Computed values

| Crystal | Space group | Case | Functional | Result |
|---|---|---|---|---|
| Ba$_{2}$LaTaO$_{6}$ | R$\bar{3}$ | - | r2SCAN | volume 16.2 Å^3/atom |
| ordered Bi$_{2}$S$_{1.5}$Te$_{1.5}$ | - | 2D form, uniaxial ΔL/L$_{0}$ = +3% along the in-plane direction orthogonal to a shortest lattice vector | PBEsol | electron band mass 0.11 m_e |
| PtNiSi2 | P21 | +3% biaxial strain in the (001) plane | PBEsol | lattice parameter a 5.970 Å; lattice parameter b 5.551 Å; c-axis lattice parameter 6.575 Å; ρ 9.448 g/cm3; nearest-neighbor distance averaged over all atoms 2.354 Å; shortest Pt–neighbor distance in the first coordination shell 2.405 Å |
| GeHf$_{2}$N$_{4}$ | I$\bar{4}$2d | - | PBE | lowest zone-center optical phonon frequency (negative if imaginary) 72.26 cm-1; direction-averaged optical dielectric constant 7.549; zero-frequency electronic refractive index (directional average) 2.748 |
| CdSn$_{2}$ZnO$_{4}$ | P4mm | - | r2SCAN+D3(BJ) | hole eff. mass (directional harmonic avg.) 0.586 m_e |
| Bi2BrICl4 | - | sheet | PBEsol | lattice parameter a 7.005 Å; lattice parameter b 7.139 Å; nearest-neighbor distance averaged over all atoms 2.768 Å; thickness t measured between outermost atomic centres 3.622 Å; shortest Bi–neighbor distance in the first coordination shell 2.697 Å; longest Bi bond length in the first coordination shell 3.060 Å |
| HfZr$_{2}$TiN$_{4}$ | Imma | 62% unlike-species pairs, Imma ordering | PBE | ρ 8.400 g/cm3; nearest-neighbor distance averaged over all atoms 2.243 Å; lattice parameter a 6.378 Å; lattice parameter b 9.026 Å; c-axis lattice parameter 6.385 Å |
| Sc$_{2}$InGaO$_{6}$ | P$\bar{3}$m1 | - | PBE | calculated minimum direct band gap 2.223 eV |